{"compound": "pristine (100) face of TiN", "system": "ordered monolayer of the thiol C10H5F17S (R-SH → RS* + ½ H2, R = 1H,1H,2H,2H-perfluorodecyl)", "method": "optB88-vdW on rev-vdW-DF2 geometries", "remark": "not checked against measurements; a small difference, which magnifies errors", "incremental reaction energy per added molecule (2.80 → 3.20 nm⁻², negative if exothermic) [eV]": -2.8, "incremental reaction energy per added molecule (3.20 → 3.74 nm⁻², negative if exothermic) [eV]": -1.5}
{"compound": "adsorbate-free Cu(111) surface", "system": "ordered monolayer of the phosphonic acid C12H27O3P (R-PO(OH)2 → RPO3H* + ½ H2, R = dodecyl)", "method": "optB88-vdW on rev-vdW-DF2 geometries", "remark": "not checked against measurements; a small difference, which magnifies errors", "incremental reaction energy per added molecule (3.64 → 4.55 nm⁻², negative if exothermic) [eV]": -3.0, "incremental reaction energy per added molecule (4.55 → 5.21 nm⁻², negative if exothermic) [eV]": -2.7}
{"compound": "non-crystalline Al₂O₃ with 7.2 surface OH groups per square nanometer", "system": "inhibitor layer of FC6H4NH2 (bound by FC6H4NH2 + OH* → C6H5NF* + H2O), 1.11 nm² cell", "method": "r²SCAN+rVV10", "remark": "this method missed its lab check on layers' densities and losses; one patch of a glass that a learned potential made; the full layer is unfavourable at 200 °C and 100 Pa; the slab has a lower form", "ΔE_rxn per added molecule, 2.7 → 3.6 nm⁻² [eV]": 0.34, "ΔE_rxn per added molecule, 3.6 → 4.5 nm⁻² [eV]": 0.67}
{"compound": "bare W(110)", "system": "inhibitor layer of chlorotrimethylsilane (bound by SiMe3Cl → SiC3H9* + Cl*), 1.48 nm² cell", "method": "r²SCAN+rVV10", "remark": "this method missed its lab check on layers' densities and losses; its electronic state is in doubt", "ΔE_rxn per added molecule, 0 → 0.7 nm⁻² [eV]": -2.41, "ΔE_rxn per added molecule, 0.7 → 1.3 nm⁻² [eV]": -2.57, "ΔE_rxn per added molecule, 1.3 → 2 nm⁻² [eV]": -2.34, "ΔE_rxn per added molecule, 2 → 2.7 nm⁻² [eV]": -0.45}